| compound | symmetry | system | method | nuclear quadrupole coupling constant C_Q of ⁷³Ge [MHz] | EFG asymmetry parameter η | N↑ − N↓ in the atom's Voronoi cell [electrons] |
|---|---|---|---|---|---|---|
| rutile GeO2 | P42/mnm | Ir on Ge's site, charge 0, spin 1/2, about D2h symmetry, nucleus: Ge with 6 O at 1.88 to 1.91 Å, 3.44 Å from the atom with the most spin, mean of 4 alike | HSE06 | 15.4 | 0.35 | 0.000 |